DFT results

With LAK on r²SCAN geometries, we obtain for Ti-substituted α-Ga₂O₃ (R-3c, 1.56% Ti on the Ga site, 6.5×10²⁰ cm⁻³) (periodic array of neutral dopants, at the undoped r2SCAN lattice, site symmetry 1, no spin-orbit coupling) (remark: not checked against measurements; another form is close in energy, and other methods may prefer it) a mean energy of the second-lowest majority-spin Ti d level in the conduction band above the valence band edge of 6.78 eV, a bottom of the second-lowest Ti d level in the conduction band in the majority-spin channel, referenced to the valence band maximum of 6.74 eV, a top of the second-lowest majority-spin Ti d level in the conduction band above the valence band edge of 6.81 eV, a filling of the second-lowest majority-spin Ti d level in the conduction band of 0.0 % and a Ti site projection of the second-lowest spin-majority Ti d-derived conduction-band state of 47 %.